Computed values

Formula; System; Method; Remark; Titanium 2p3/2 core-electron binding energy shift (ΔCEBE) from the same level in the substrate [eV]
bare C54-TiSi2(001); "surface Ti atom (bonded to H and 8 Si; level with the adsorbate-free surface's top heavy atom) beside intact adsorbed SiH3Cl, coverage 0.64 per nm²"; RPBE ΔSCF on r2SCAN+rVV10 geometries; "its lab check passed, but had no case like this; the thin slab distorts; the surface is metastable, as it has a lower form; at best metastable, as a reacted form is lower"; 0.54
fluorinated anatase TiO2(101), with 5.2 terminal F and 5.2 bridging F per nm²; "surface Ti atom (bonded to 2 F and 4 O, and to O of the adsorbate; 1.5 Å below the adsorbate-free surface's top heavy atom) beside intact adsorbed MeOH, coverage 0.86 per nm²"; PBEsol ΔSCF on r2SCAN+rVV10 geometries; "its lab check passed, but had no case like this; less sure for a transition metal in a compound"; 0.69